Calculated properties

## first intermediate in the aqueous cleavage of the Si-O bond of SiF3-OH by OH⁻, 3 further explicit waters, etchant at 1 mol/L, associative path; at this point: adduct
ωB97M-V/SMD//B3LYP-D4 results
Si-O Wiberg bond order (bond to the leaving group): 0.69
net atomic charge of the silicon centre from intrinsic atomic orbitals: 2.00 e
partial charge on the leaving oxygen from intrinsic atomic orbital analysis: -0.89 e

## second intermediate in the aqueous cleavage of the Si-O bond of SiF3-OSi(CH3)3 (a cluster model of a silylated oxide or low-k film) by HF with H3O⁺, 3 further explicit waters, etchant at 1 mol/L, its parts already together, associative path; at this point: adduct
ωB97M-V/SMD//B3LYP-D4 results
Si-O Wiberg bond order (bond to the leaving group): 0.46
net atomic charge of the silicon centre from intrinsic atomic orbitals: 2.08 e
partial charge on the leaving oxygen from intrinsic atomic orbital analysis: -0.82 e

## fifth transition state in the aqueous cleavage of the Si-O bond of SiF3-OB(OH)2 (a cluster model of borosilicate glass) by H3PO4, 3 further explicit waters, etchant at 1 mol/L, associative path; at this point: Si-O breaks and H transfer
ωB97M-V/SMD//B3LYP-D4 results
Si-O Wiberg bond order (bond to the leaving group): 0.09
net atomic charge of the silicon centre from intrinsic atomic orbitals: 1.99 e
partial charge on the leaving oxygen from intrinsic atomic orbital analysis: -0.71 e

## second intermediate in the aqueous cleavage of the Si-O bond of Si(OSiH3)2(OH)-OSiH3 (a cluster model of SiO2) by HF with H3PO4, 3 further explicit waters, etchant at 1 mol/L, its parts already together, associative path; at this point: adduct
ωB97M-V/SMD//B3LYP-D4 results
Si-O Wiberg bond order (bond to the leaving group): 0.35
net atomic charge of the silicon centre from intrinsic atomic orbitals: 1.93 e
partial charge on the leaving oxygen from intrinsic atomic orbital analysis: -0.84 e
WBI(Si–F, new bond): 0.54

## IM2 (aqueous Si–O cleavage by HF<sub>2</sub>⁻, Si(OSiH<sub>3</sub>)(OH)<sub>2</sub>-OH cluster model of SiO<sub>2</sub>), 3 further explicit waters, etchant at 1 mol/L, associative path; at this point: adduct
ωB97M-V/SMD//B3LYP-D4 results
Si-O Wiberg bond order (bond to the leaving group): 0.46
net atomic charge of the silicon centre from intrinsic atomic orbitals: 1.92 e
partial charge on the leaving oxygen from intrinsic atomic orbital analysis: -0.76 e
WBI(Si–F, new bond): 0.48

## intermediate in the aqueous cleavage of the Si-O bond of Si(OH)3-OTi(OH)3 (a cluster model of a silicate of Ti) by OH⁻, 3 further explicit waters, etchant at 1 mol/L, associative path; at this point: adduct
ωB97M-V/SMD//B3LYP-D4 results
Si-O Wiberg bond order (bond to the leaving group): 0.54
net atomic charge of the silicon centre from intrinsic atomic orbitals: 1.86 e
partial charge on the leaving oxygen from intrinsic atomic orbital analysis: -0.81 e

## second intermediate in the aqueous cleavage of the Si-O bond of Si(OH)2-O in the ring Si(OH)2O(SiH2O)2 (a cluster model of strained SiO2) by H3PO4, 3 further explicit waters, etchant at 1 mol/L, associative path; at this point: adduct
ωB97M-V/SMD//B3LYP-D4 results
Si-O Wiberg bond order (bond to the leaving group): 0.58
net atomic charge of the silicon centre from intrinsic atomic orbitals: 1.88 e
partial charge on the leaving oxygen from intrinsic atomic orbital analysis: -1.02 e

## the first transition state in the aqueous cleavage of the Si-O bond of Si(OH)3-OH by F⁻, 3 further explicit waters, etchant at 1 mol/L, associative path; at this point: Si-F forms
ωB97M-V/SMD//B3LYP-D4 results
Si-O Wiberg bond order (bond to the leaving group): 0.65
net atomic charge of the silicon centre from intrinsic atomic orbitals: 1.90 e
partial charge on the leaving oxygen from intrinsic atomic orbital analysis: -0.95 e
Wiberg index for the partially formed Si-F bond: 0.24